When the (311) IrSn2 surface (space group Fm-3m) (7.7-Å-thick slab) is calculated with PET-OMat-S (machine-learned potential), the surface energy is 1.0 J/m2.
When the (110) surface of MnCu2In (space group Fm-3m) (8.6 Å film) is calculated with DFT (LDA) (remark: doubtful: it includes the strain energy of another functional's geometry), the surface energy is 1.5 J/m2.